Calculated properties

Within LAK ΔSCF on r²SCAN geometries, the O atom (of those within 4 Å) whose 1s level changes most at an O vacancy holding one H (charge -1; with two electrons trapped on metals) in amorphous In-Ga-Zn-O (In:Ga:Zn = 1:1:4) (remark: not checked against measurements; a learned potential made the glass; most sites may ionize in a larger cell; some sites include a lasting rearrangement of the glass; most sites are probably less stable than at charge +1) is found to have a 1σ of the O 1s CLS (N = 22 sites) of 0.56 eV.
Within LAK ΔSCF on r²SCAN geometries, a hydroxyl's O at interstitial H (charge -1; with two electrons trapped on metals) in amorphous In-Ga-Zn-O (In:Ga:Zn = 5:1:3) (remark: a learned potential made the glass; most sites may ionize in a larger cell; some sites aren't minima in HSE06; most sites include a lasting rearrangement of the glass; most sites are probably less stable than at charge +1) is found to have a 1σ of the O 1s CLS (N = 26 sites) of 0.45 eV.